O-site vacancy in an amorphous InGaZnO4 model cooled at 3 K/ps, 168-atom sample no. 4 by DD-PBE0 + transition-state theory with r2SCAN prefactors (remark: a learned potential made the glass; not checked against measurements) -> activation energy of the defect's diffusivity (charge +2, 100 to 400 °C) 2.19 eV, log10 of the diffusivity's Arrhenius prefactor in cm²/s (charge +2, 100 to 400 °C) 0.2